compound	symmetry	system	theory	remark	result	expt.
VO2	I41/amd	-	MS2	doubtful: it includes the strain energy of another functional's geometry	ΔE_f -2.54 eV per atom	VO2 (P21/c): formation enthalpy = -713 kJ/mol (298 K)
RuNi3Si4	Pm	-	GGA-PBE	-	volume 12.6 A^3/atom	-
Cd3SeTe2	P3m1	P3m1 order with 17% unlike pairs	PET-OMAD-S+D3(BJ) (machine-learned potential)	-	ΔE_f -0.33 eV per atom	-
palmierite-type Sr3P2O8	-	-	LDA	-	softest optical mode frequency at q = 0 (negative if unstable) 55.27 cm⁻¹; mean clamped-ion dielectric constant 3.238; orientationally averaged refractive index in the long-wavelength limit 1.799; Δn (n_e − n_o) 0.011	-
Sn5MgO6	P4mm	+1.6% (001) biaxial strain	LDA	-	CBM effective mass 0.32 m_e	-
forsterite (Mg2SiO4)	Pnma	at 7.5 GPa	GGA-PBE	-	CBM effective mass 0.42 m_e	-
C15 ZrV2	Fd-3m	-1.2% (001) biaxial strain	r²SCAN	-	electronic DOS in a window of about ±0.2 eV centered on the Fermi energy 2.051 states/eV per atom; strain energy 0.258 meV/atom; ⟨σ_∥⟩ (tension positive) -0.031 GPa	-
SrCu2O3	Cmmm	at 3 GPa	PET-OMat-S (machine-learned potential)	-	softest optical mode frequency at q = 0 (negative if unstable) 104.2 cm⁻¹	-
Pb3Zr2O7	I4/mmm	at 3 GPa	HSE06	-	calculated min. direct gap 3.040 eV	-
rock-salt NbC	Fm-3m	-	SevenNet-0 (machine-learned potential)	-	Voigt–Reuss–Hill shear modulus 135.7 GPa; E_Hill 353.1 GPa; elastic stiffness c11 591.2 GPa; elastic stiffness c12 147.6 GPa; elastic stiffness c44 96.62 GPa; ν_H 0.301	shear modulus = 188 GPa (B1, 300 K), Young's modulus = 580 GPa, C11 = 620 GPa (rock salt, single crystal), C12 = 200 GPa (rock salt, single crystal), C44 = 150 GPa (rock salt, single crystal), Poisson's ratio = 0.22 (298 K)
CoAl5	P2/m	-	revTPSS	-	electronic DOS in a window of about ±0.2 eV centered on the Fermi energy 0.373 states/eV per atom	-
BiSbSeTe2	-	free-standing 2D crystal, +1% equibiaxial in-plane strain	HSE06	-	calculated min. direct gap 1.403 eV	-